V3As2O9 in P4bm; r2SCAN+U+rVV10; rms displacement at 298 K (V, c) 0.094 Å; rms displacement at 298 K (V, perpendicular to c) 0.063 Å; rms displacement at 298 K (As, c) 0.082 Å; rms displacement at 298 K (As, perpendicular to c) 0.078 Å; rms displacement at 298 K (O, c) 0.107 Å; rms displacement at 298 K (O, perpendicular to c) 0.090 Å
SrIrIn$_{2}$ in Cmcm, In 3d5/2; DFT-HSE06; binding energy from the Fermi level 440.93 eV
Bi$_{2}$ZnF$_{8}$ in C2/m, conduction electrons; HSE06 + spin-orbit coupling; Seebeck coefficient at 300 K (doping 1e+18 per cm³) -663 μV/K; Seebeck coefficient at 300 K (doping 1e+19 per cm³) -465 μV/K; Seebeck coefficient at 300 K (doping 1e+20 per cm³) -267 μV/K; Seebeck coefficient at 300 K (doping 1e+21 per cm³) -85 μV/K
NiPt(BO$_{3}$)$_{2}$ in R-3, temperature: 300 K; r2SCAN+U; lattice thermal conductivity within one 100 nm grain (a) 17 W/(m K); lattice thermal conductivity within one 100 nm grain (b) 17 W/(m K); lattice thermal conductivity within one 100 nm grain (c) 9.7 W/(m K)
CaScGaS$_{4}$ in Imma; DFT-r2SCAN; mean phonon frequency (Ca) 211 cm-1; mean phonon frequency (Sc) 198 cm-1; mean phonon frequency (Ga) 168 cm-1; mean phonon frequency (S) 234 cm-1
HfS$_{2}$ in R-3m, hole transport; HSE06 + spin-orbit coupling; Seebeck coefficient at 900 K (doping 1e+18 per cm³) 714 μV/K; Seebeck coefficient at 900 K (doping 1e+19 per cm³) 516 μV/K; Seebeck coefficient at 900 K (doping 1e+20 per cm³) 318 μV/K; Seebeck coefficient at 900 K (doping 1e+21 per cm³) 133 μV/K
Cu$_{2}$ZnSnTe$_{3}$Se in Cm; r2SCAN+rVV10; mean phonon frequency 128 cm-1; Debye temperature of the mean phonon frequency 245 K; widest phonon gap 0 cm-1; zero point energy 23.7 meV/atom; isochoric specific heat at 298 K 0.249 J/(g K)
BiCrTeO$_{6}$ in P-31c, temperature: 300 K; r2SCAN+U; lattice thermal conductivity 6.4 W/(m K); isotopically pure lattice thermal conductivity 6.5 W/(m K); lattice thermal conductivity in 100 nm grains 4.7 W/(m K); lattice thermal diffusivity 2.7 mm²/s; isochoric heat capacity 2.41 MJ/(m³ K); heat capacity weighted anharmonic linewidth percent of frequency 1.1